formula	symmetry	system	method	remark	quadrupole coupling eQVzz/h of ⁹¹Zr [MHz]
monoclinic ZrO2	P21/c	Cu on Zr's site, charge -2, spin 1/2, about C1 symmetry, nucleus: Zr with 7 O at 2.01 to 2.31 Å, 3.6 Å from the atom with the most spin	r2SCAN on HSE06 geometries	not checked against measurements	-30.2